First-principles data

| Compound | Space group | Method | Result |
|---|---|---|---|
| Ca4InSnN2 (calcium indium tin nitride) | Amm2, no. 38 | r²SCAN | second-order elastic constant C11 120 GPa; second-order elastic constant C12 24.2 GPa; second-order elastic constant C13 34.4 GPa; second-order elastic constant C22 119 GPa; second-order elastic constant C23 21.4 GPa; second-order elastic constant C33 81.2 GPa |
| SrMg3Sn2 | C2/m | r²SCAN | second-order elastic constant C44 24.7 GPa; second-order elastic constant C55 22.8 GPa; second-order elastic constant C66 18.3 GPa; second-order elastic constant C15 -6.0 GPa; second-order elastic constant C25 4.3 GPa; second-order elastic constant C35 3.7 GPa |
| Sr8Ga3N8 | C2/m | r²SCAN | second-order elastic constant C44 34.9 GPa; second-order elastic constant C55 31.4 GPa; second-order elastic constant C66 38.6 GPa; second-order elastic constant C15 10.8 GPa; second-order elastic constant C25 -3.3 GPa; second-order elastic constant C35 4.8 GPa |
| RbNaHfF6 (rubidium sodium hafnium fluoride) | P-31c, no. 163 | r²SCAN | second-order elastic constant C11 41.7 GPa; second-order elastic constant C12 23.4 GPa; second-order elastic constant C13 15.0 GPa; second-order elastic constant C33 23.1 GPa; second-order elastic constant C44 12.4 GPa; second-order elastic constant C15 4.4 GPa |